TM gives a (100)-oriented surface of tetragonal SrIr2As2 (I4/mmm) (d_slab = 8.1 Å) a near-Fermi-level density of states (DOS, window half-width ≈ 0.2 eV) of 0.323 states/eV per atom.